First-principles data

Task: estimate the TASK on r2SCAN geometries result for W_Sn-doped Zn₂SnO₄ (P₄₁₂₂) at 12.5% site fraction, 1.5×10²¹ W/cm³ (periodic neutral impurities, r2SCAN lattice of the undoped host, spin-orbit coupling neglected) (remark: not checked against measurements).
Answer: shift of the lowest majority-spin component of the split CBM relative to the undoped CBM -0.190 eV, spectral weight carried by the lowest component of the split majority-spin conduction band edge 7 %, doping-induced shift of the second-lowest majority-spin CBM sublevel 0.130 eV and majority-spin weight of the second-lowest level split from the CBM 89 %

Q: What does ωB97M-V/SMD//B3LYP-D4 give for the aqueous cleavage of the W-O bond of WO2(OH)-OWO2OH (a cluster model of WO3) by water (4 further explicit waters, in pure water, hydrolysis) (remark: this method missed its lab check; includes the metal's uptake of water; the metal may hold too few waters; forms with a further bridge, which can be much lower, were left out)?
A: The complexation free energy at 25 °C (reactant complex minus separated reactants) is -54.2 kJ mol⁻¹, the activation free energy ΔG‡ for breaking the W-O bond at 25 °C (referenced to infinitely separated reactants) is -11.2 kJ mol⁻¹ and the Gibbs free energy of the product complex relative to the separated reactants at 25 °C is -29.2 kJ mol⁻¹.

Task: estimate the RPBE ΔSCF on r2SCAN+rVV10 geometries result for a surface Ir atom (bonded to 9 Ir, and to O of the adsorbate; 0.1 Å above the adsorbate-free surface's top heavy atom; one of 3 alike) beside intact adsorbed Ti(OiPr)4 on clean Ir(111) (θ = 0.63 nm⁻²) (remark: its lab check passed, but had no case like this).
Answer: Ir 4f7/2 binding energy (referenced to the Fermi level, calibrated to one measured line) 60.62 eV and ΔEB(Ir 4f7/2) relative to the substrate line -0.18 eV

Q: What does TASK give for O-site C near the a-HfO₂/a-InGa₃Zn₂O₈ interface (6.8 Å into the a-InGa₃Zn₂O₈ from interface 2) (remark: one site in one model; one charge is only metastable; the glass itself may hold the carrier; includes a wider rearrangement of the stack; an unsure charge correction; its depth differs with its charge; the same calculation in HSE06 missed its lab check)?
A: The thermodynamic charge-state transition energy (+4/+3) measured from the valence band top of amorphous InGa₃Zn₂O₈ is 3.08 eV.